With PBE0-D3(BJ), we obtain for gaseous GaBr3(AsH3) a central-atom-to-ligand Ga-Br distance of 2.291 Å, a central-atom-to-ligand Ga-As distance of 2.591 Å, an IAO atomic charge at the Ga center of 0.47 e and an atoms-in-molecules (AIM) charge of the central Ga atom of 1.38 e.